Calculated properties

We ran r2SCAN+SOC on the Au₅Ag₄Ge (101) surface (P4/mmm, No. 123) (5.7 Å thick layer) and found that its density of states N(E) averaged over approximately EF ± 0.2 eV is 0.265 states/eV per atom. We ran TM on MoNiAu₂ (P4mm, No. 99) (remark: doubtful: the cell's symmetry or starting geometry may have kept it from a lower structure) and found that its density of states N(E) averaged over approximately EF ± 0.4 eV is 0.699 states/eV per atom. When PdAuIn (R-3m, No. 166) is calculated with HSE06, the calculated energy band gap is 0.0 eV. When Cd₂Zn₄S₂TeSe₃ (C2, No. 5) is calculated with PBEsol, the heat of formation is -0.5 eV per atom.